{"formula": "stannite Cu2ZnGeS4", "sg": "I-42m", "case": "Ti substituting for Zn, 1 in 5", "xc": "PBEsol+DMFT", "largest lasting moment of a d shell in the paramagnet [μB]": 1.748, "largest instantaneous moment of a d shell [μB]": 2.093}
{"formula": "V2Ti2O7", "sg": "#2", "xc": "PBEsol+DMFT", "largest lasting moment of a d shell in the paramagnet [μB]": 1.882, "largest instantaneous moment of a d shell [μB]": 2.184}
{"formula": "TiHf2NbO8", "sg": "Cmmm", "xc": "PBEsol+DMFT", "largest lasting moment of a d shell in the paramagnet [μB]": 0.947, "largest instantaneous moment of a d shell [μB]": 1.352}
{"formula": "Ir2CuZn5", "sg": "#139", "case": "Rh-for-Ir substitution, 1 out of 8", "xc": "PBEsol+DMFT", "largest lasting moment of a d shell in the paramagnet [μB]": 0.045, "largest instantaneous moment of a d shell [μB]": 0.986}
{"formula": "Fe2PtPdNi2 (110)", "sg": "#123", "case": "film thickness 3.7 Å", "xc": "PBEsol+DMFT", "largest lasting moment of a d shell in the paramagnet [μB]": 2.893, "largest instantaneous moment of a d shell [μB]": 2.994}
{"formula": "B11 TiAu", "sg": "P4/nmm", "xc": "PBEsol+DMFT", "largest lasting moment of a d shell in the paramagnet [μB]": 0.121, "largest instantaneous moment of a d shell [μB]": 1.657}
{"formula": "TaVFe4", "sg": "#216", "xc": "PBEsol+DMFT", "largest lasting moment of a d shell in the paramagnet [μB]": 0.823, "largest instantaneous moment of a d shell [μB]": 2.051}
{"formula": "TiBiAl2O6", "sg": "#146", "case": "Zr-for-Ti substitution, 1 out of 4", "xc": "PBEsol+DMFT", "largest lasting moment of a d shell in the paramagnet [μB]": 1.030, "largest instantaneous moment of a d shell [μB]": 1.337}
{"formula": "CoCu2Al (010)", "sg": "#12", "case": "film thickness 5.4 Å", "xc": "PBEsol+DMFT", "largest lasting moment of a d shell in the paramagnet [μB]": 1.474, "largest instantaneous moment of a d shell [μB]": 1.760, "mass enhancement of the quasiparticles": 5.039}
{"formula": "inverse Heusler Fe2CoSi", "xc": "PBEsol+DMFT", "largest lasting moment of a d shell in the paramagnet [μB]": 2.435, "largest instantaneous moment of a d shell [μB]": 2.671}
{"formula": "Zr3Fe2Rh", "case": "(110) surface slab, roughly 9 Å in thickness, a {110} face of the cubic parent, outermost iron substituted with ruthenium", "xc": "PBEsol+DMFT", "largest lasting moment of a d shell in the paramagnet [μB]": 0.376, "largest instantaneous moment of a d shell [μB]": 1.758, "mass enhancement of the quasiparticles": 1.226}
{"formula": "TiNi2Cu", "sg": "#59", "xc": "PBEsol+DMFT", "largest lasting moment of a d shell in the paramagnet [μB]": 0.089, "largest instantaneous moment of a d shell [μB]": 1.631, "mass enhancement of the quasiparticles": 1.243}
{"formula": "BaVN3", "sg": "#63", "xc": "PBEsol+DMFT", "largest lasting moment of a d shell in the paramagnet [μB]": 0.069, "largest instantaneous moment of a d shell [μB]": 1.629}
{"formula": "CrSbS3 (001)", "sg": "#62", "case": "film thickness 6.3 Å", "xc": "PBEsol+DMFT", "largest lasting moment of a d shell in the paramagnet [μB]": 3.121, "largest instantaneous moment of a d shell [μB]": 3.330}
{"formula": "Heusler NbCo2Ga", "case": "Sn-for-Ga substitution, 1 out of 8", "xc": "PBEsol+DMFT", "largest lasting moment of a d shell in the paramagnet [μB]": 0.594, "largest instantaneous moment of a d shell [μB]": 1.699}
{"formula": "LaFeSn3", "sg": "I4mm", "xc": "PBEsol+DMFT", "largest lasting moment of a d shell in the paramagnet [μB]": 0.379, "largest instantaneous moment of a d shell [μB]": 1.757, "mass enhancement of the quasiparticles": 1.358}
{"formula": "Co4PdNi (010)", "sg": "#38", "case": "film thickness 3.8 Å", "xc": "PBEsol+DMFT", "largest lasting moment of a d shell in the paramagnet [μB]": 1.749, "largest instantaneous moment of a d shell [μB]": 1.936}
{"formula": "FePd6Al", "sg": "#123", "case": "Tl-for-Al substitution, 1 out of 4", "xc": "PBEsol+DMFT", "largest lasting moment of a d shell in the paramagnet [μB]": 2.980, "largest instantaneous moment of a d shell [μB]": 3.084}
{"formula": "Cu8Al15NiO32", "sg": "#166", "xc": "PBEsol+DMFT", "largest lasting moment of a d shell in the paramagnet [μB]": 0.978, "largest instantaneous moment of a d shell [μB]": 1.360}
{"formula": "PdNiP (100)", "sg": "#129", "case": "film thickness 3.6 Å", "xc": "PBEsol+DMFT", "largest lasting moment of a d shell in the paramagnet [μB]": 0.067, "largest instantaneous moment of a d shell [μB]": 0.997, "mass enhancement of the quasiparticles": 1.209}
{"formula": "RuFe2Al3", "sg": "#123", "case": "neutral Ru antisite on the Al site (8-fold site), 24 atoms per supercell", "xc": "PBEsol+DMFT", "largest lasting moment of a d shell in the paramagnet [μB]": 1.130, "largest instantaneous moment of a d shell [μB]": 1.993}
{"formula": "double perovskite Ba2CoMoO6", "case": "W-for-Mo substitution, 1 out of 4", "xc": "PBEsol+DMFT", "largest lasting moment of a d shell in the paramagnet [μB]": 2.851, "largest instantaneous moment of a d shell [μB]": 2.888}
{"formula": "Fe3Al2Si", "sg": "P-3m1", "case": "Zn substituting for Si, 1 in 9", "xc": "PBEsol+DMFT", "largest lasting moment of a d shell in the paramagnet [μB]": 0.825, "largest instantaneous moment of a d shell [μB]": 1.835}
{"formula": "FeZnSnO4", "sg": "#74", "case": "neutral interstitial H, 28 atoms per supercell", "xc": "PBEsol+DMFT", "largest lasting moment of a d shell in the paramagnet [μB]": 3.865, "largest instantaneous moment of a d shell [μB]": 3.886}